Computed values

| Crystal | Symmetry | Theory | Result |
|---|---|---|---|
| PbHg2O2(SO4) | P-1 | r2SCAN | average partial charge on lead by Bader partitioning 1.53 e; average partial charge on mercury by Bader partitioning 1.04 e; average partial charge on sulfur by Bader partitioning 4.04 e; average partial charge on oxygen by Bader partitioning -1.27 e |
| Sc4RuInGa2 | R-3m | r2SCAN | average partial charge on scandium by Bader partitioning 1.43 e; average partial charge on ruthenium by Bader partitioning -2.05 e; average partial charge on indium by Bader partitioning -1.26 e; average partial charge on gallium by Bader partitioning -1.21 e |
| SrCo2Ge2 | I4/mmm | r2SCAN | average partial charge on strontium by Bader partitioning 1.38 e; average partial charge on cobalt by Bader partitioning -0.12 e; average partial charge on germanium by Bader partitioning -0.58 e |
| Pt2Ag7Au2 | C2/m | r2SCAN | average partial charge on platinum by Bader partitioning -0.37 e; average partial charge on silver by Bader partitioning 0.18 e; average partial charge on gold by Bader partitioning -0.25 e |
| Ti6Mn5Ru | Immm | r2SCAN | average partial charge on titanium by Bader partitioning 1.15 e; average partial charge on manganese by Bader partitioning -1.00 e; average partial charge on ruthenium by Bader partitioning -1.90 e |
| Zr2GeAs3 | P-4m2 | r2SCAN | average partial charge on zirconium by Bader partitioning 1.68 e; average partial charge on germanium by Bader partitioning -0.33 e; average partial charge on arsenic by Bader partitioning -1.01 e |
| LaMg2Zn2Ga2 | R-3m | r2SCAN | average partial charge on lanthanum by Bader partitioning 1.41 e; average partial charge on magnesium by Bader partitioning 1.44 e; average partial charge on zinc by Bader partitioning -0.59 e; average partial charge on gallium by Bader partitioning -1.56 e |
| HfZrZn2Al | Amm2 | r2SCAN | average partial charge on hafnium by Bader partitioning 1.06 e; average partial charge on zirconium by Bader partitioning 1.10 e; average partial charge on zinc by Bader partitioning -0.96 e; average partial charge on aluminum by Bader partitioning -0.25 e |